Crystal; Symmetry; System; Functional; Remark; Defect formation energy [eV]
TaNbGe4; C2/m; neutral Ge vacancy (next to 5 Ge, 3 Nb and 2 Ta), 48-atom cell, from the pure elements; r²SCAN+SOC; doubtful: it includes the strain energy of another functional's geometry; 2.53
WPtAl; I4̄m2; neutral tungsten vacancy (next to 6 Al, 4 Pt and 2 W), 24-atom simulation cell, with respect to the elemental phases; PBEsol; -; 1.24
SrPb₂SnTe₄; P4/mmm; neutral tin antisite on the tellurium site (next to 2 Pb and 4 Sn), 32-atom simulation cell, with respect to the elemental phases; PET-MAD-S 1.6 (machine-learned potential); -; 1.67
Zr₂PtNiGe₄; Pm; neutral platinum antisite on the nickel site, 32-atom simulation cell, with respect to the elemental phases; HSE06; doubtful: it includes the strain energy of another functional's geometry; -0.67
Sn₃PtS₄Se₄; P1; neutral selenium vacancy (site 1 of 4), 24-atom simulation cell, with respect to the elemental phases; OFR2; doubtful: it includes the strain energy of another functional's geometry; 1.49
Hf6NS; P-31c; neutral Kr interstitial, 32-atom cell, from the pure elements; HSE06; doubtful: it includes the strain energy of another functional's geometry; 6.83
C49 TiSi₂; -; neutral silicon vacancy (8-fold site), 30-atom supercell, Ti-rich conditions; OFR2; doubtful: it includes the strain energy of another functional's geometry; 0.45
AuCu₂GaTe₄; I4̄2m; neutral tellurium vacancy, 32-atom simulation cell, with respect to the elemental phases; r²SCAN; -; 1.72
Cr₅B₂Ge; I4/mcm; neutral germanium antisite on the boron site, 32-atom simulation cell, with respect to the elemental phases; HSE06; doubtful: it includes the strain energy of another functional's geometry; 2.80
Hf₂Ru₆C; Fm3̄m; neutral ruthenium antisite on the hafnium site, 36-atom simulation cell, with respect to the elemental phases; PET-MAD-S 1.6 (machine-learned potential); -; 2.22
Ga₃Al₅P₅As₃; Cm; neutral gallium vacancy (site 3 of 3), 32-atom simulation cell, with respect to the elemental phases; MACE-MPA-0 (machine-learned potential); -; 3.11
TiNb₄C₄; I4/m; neutral niobium antisite on the titanium site, 36-atom simulation cell, with respect to the elemental phases; r²SCAN+D3(BJ); -; 0.69
Y₈SiSe₃S₄; R3̄m; neutral yttrium self-interstitial, 32-atom simulation cell, with respect to the elemental phases; vdW-DF3-opt1; doubtful: it includes the strain energy of another functional's geometry; 4.93
SrMg₄In₈; C2/m; neutral indium antisite on the magnesium site, 26-atom simulation cell, with respect to the elemental phases; r²SCAN; -; 0.45
SnGe5N8; I-4; neutral N vacancy (next to 3 Ge), 28-atom cell, from the pure elements; HSE06; doubtful: it includes the strain energy of another functional's geometry; 2.93
AcScO₃; Imma; neutral oxygen vacancy (4-fold site), 30-atom simulation cell, with respect to the elemental phases; HSE06; -; 6.54